Calculations on CH₂CCHC on N-precovered Ir(111) (3.9 N/nm²) (supercell area of 1.03 nm²) with rev-vdW-DF2 yield a shortest bond from adsorbate C to surface Ir of 1.99 Å, a longest C-C bond length within the adsorbate of 1.47 Å and a longest C-H bond length within the adsorbate of 1.10 Å.